MACE-MPA-0 (machine-learned potential) run on Zr₈CoNiGa₂ (P422) (remark: without LO-TO splitting) finished: maximum zone-center phonon frequency (no LO-TO splitting) = 188 cm⁻¹
PET-OMat-S (machine-learned potential) run on ZrMoSi (I4/mmm) (remark: without LO-TO splitting) finished: maximum zone-center phonon frequency (no LO-TO splitting) = 356 cm⁻¹
r2SCAN meta-GGA run on Gd3O2F4 (I4/mmm) (remark: without LO-TO splitting) finished: maximum zone-center phonon frequency (no LO-TO splitting) = 521 cm⁻¹
MACE-MPA-0 (machine-learned potential) run on Re2Ir3Zn (P4/mmm) (remark: without LO-TO splitting) finished: maximum zone-center phonon frequency (no LO-TO splitting) = 199 cm⁻¹
HSE06 hybrid DFT run on NbIrCo (P63/mmc) (remark: without LO-TO splitting) finished: maximum zone-center phonon frequency (no LO-TO splitting) = 245 cm⁻¹
MACE-MPA-0 (machine-learned potential) run on Ag₇Ga (Fmmm) (remark: without LO-TO splitting) finished: maximum zone-center phonon frequency (no LO-TO splitting) = 146 cm⁻¹
r2SCAN meta-GGA run on PbHgSeTe (Pmm2) (remark: without LO-TO splitting) finished: maximum zone-center phonon frequency (no LO-TO splitting) = 135 cm⁻¹
DFT (PBEsol) run on Rb₂PdH₆ (Fm3̄m) (remark: without LO-TO splitting) finished: maximum zone-center phonon frequency (no LO-TO splitting) = 1948 cm⁻¹
rVV10 run on C₁₂H₁₆HgN₂S₈ (C2/m) (remark: without LO-TO splitting) finished: maximum zone-center phonon frequency (no LO-TO splitting) = 3122 cm⁻¹
MACE-MPA-0 (machine-learned potential) run on SnGe3Te4 (Pmmm) (remark: without LO-TO splitting) finished: maximum zone-center phonon frequency (no LO-TO splitting) = 142 cm⁻¹
PET-MAD-S 1.6 (machine-learned potential) run on HgGaTe₂ (I4/mcm) (remark: without LO-TO splitting) finished: maximum zone-center phonon frequency (no LO-TO splitting) = 222 cm⁻¹
DFT-LDA run on AuAlS₂ (I4̄2d) (remark: without LO-TO splitting) finished: maximum zone-center phonon frequency (no LO-TO splitting) = 459 cm⁻¹
MACE-MPA-0 (machine-learned potential) run on Ti₂Mg₅ (R3̄m) (remark: without LO-TO splitting) finished: maximum zone-center phonon frequency (no LO-TO splitting) = 259 cm⁻¹
HSE06 hybrid DFT run on Ti₂Ni₄ZnAl (P3̄m1) (remark: without LO-TO splitting) finished: maximum zone-center phonon frequency (no LO-TO splitting) = 382 cm⁻¹
SevenNet-l3i5 (machine-learned potential) run on MnPdO₄ (P2₁/c) (remark: without LO-TO splitting) finished: maximum zone-center phonon frequency (no LO-TO splitting) = 590 cm⁻¹
PET-OMat-S (machine-learned potential) run on V₉S₈ (P1) (remark: without LO-TO splitting) finished: maximum zone-center phonon frequency (no LO-TO splitting) = 403 cm⁻¹
PET-MAD-S 1.6 (machine-learned potential) run on TiTaRu₃Al₃ (Pmm2) (remark: without LO-TO splitting) finished: maximum zone-center phonon frequency (no LO-TO splitting) = 410 cm⁻¹
PET-MAD-S 1.6 (machine-learned potential) run on Tl2MgBr2Cl2 (I4/mmm) (remark: without LO-TO splitting) finished: maximum zone-center phonon frequency (no LO-TO splitting) = 288 cm⁻¹
PET-OMat-S (machine-learned potential) run on FeCoNi2 (I4/mmm) (remark: without LO-TO splitting) finished: maximum zone-center phonon frequency (no LO-TO splitting) = 275 cm⁻¹
MACE-MPA-0 (machine-learned potential) run on BaSrMnZn₂As₂O₂ (I4mm) (remark: without LO-TO splitting) finished: maximum zone-center phonon frequency (no LO-TO splitting) = 444 cm⁻¹
DFT (PBEsol) run on Co₂Ni₂Cu₃ (Imm2) (remark: without LO-TO splitting) finished: maximum zone-center phonon frequency (no LO-TO splitting) = 286 cm⁻¹
PET-OMAD-S (machine-learned potential) run on GeAs₂S₂Te₂ (Imm2) (remark: without LO-TO splitting) finished: maximum zone-center phonon frequency (no LO-TO splitting) = 326 cm⁻¹
MACE-MPA-0 (machine-learned potential) run on Sc4PtNi2Al (R-3m) (remark: without LO-TO splitting) finished: maximum zone-center phonon frequency (no LO-TO splitting) = 283 cm⁻¹
GFN1-xTB (tight binding) run on SbGa₃P₄ (P3m1) (remark: without LO-TO splitting) finished: maximum zone-center phonon frequency (no LO-TO splitting) = 342 cm⁻¹
PET-OMat-S (machine-learned potential) run on Cd₂InTaO₆ (R3) (remark: without LO-TO splitting) finished: maximum zone-center phonon frequency (no LO-TO splitting) = 736 cm⁻¹
PET-MAD-S 1.6 (machine-learned potential) run on Mg₄Sn₃GeAs₈ (P1) (remark: without LO-TO splitting) finished: maximum zone-center phonon frequency (no LO-TO splitting) = 299 cm⁻¹
PET-MAD-S 1.6 (machine-learned potential) run on B2 HfRu (Pm-3m) (remark: without LO-TO splitting) finished: maximum zone-center phonon frequency (no LO-TO splitting) = 156 cm⁻¹
PET-OMat-S (machine-learned potential) run on NiAu2In2 (P-3m1) (remark: without LO-TO splitting) finished: maximum zone-center phonon frequency (no LO-TO splitting) = 148 cm⁻¹
DFT (PBEsol) run on MnPt₃Ni₄ (P4/mmm) (remark: not the ground state; without LO-TO splitting) finished: maximum zone-center phonon frequency (no LO-TO splitting) = 270 cm⁻¹
PET-OMAD-S (machine-learned potential) run on In3Ga4BP8 (P3m1) (remark: without LO-TO splitting) finished: maximum zone-center phonon frequency (no LO-TO splitting) = 675 cm⁻¹
DFT-LDA run on Si₂H₂Cl₄ (P2₁/c), at 6 GPa (remark: without LO-TO splitting) finished: maximum zone-center phonon frequency (no LO-TO splitting) = 2249 cm⁻¹
r2SCAN+D3(BJ) run on HgF (I4/mmm), at 0.5 GPa (remark: without LO-TO splitting) finished: maximum zone-center phonon frequency (no LO-TO splitting) = 336 cm⁻¹